First-principles data

compound; symmetry; functional; average La Bader charge [e]; average Cu Bader charge [e]; average Au Bader charge [e]; average Al Bader charge [e]
La2CuAu3Al4; P-4m2; DFT (r2SCAN); 1.59; -0.98; -2.69; 1.47